Computed values

According to r2SCAN+rVV10, Rb₂Ag₂CrS₄ in No. 72 has an atomic volume of 24 Å^3/atom.
According to r2SCAN+U, Fe₅Ti₃O₁₂ in No. 1 has an atomic volume of 11 Å^3/atom.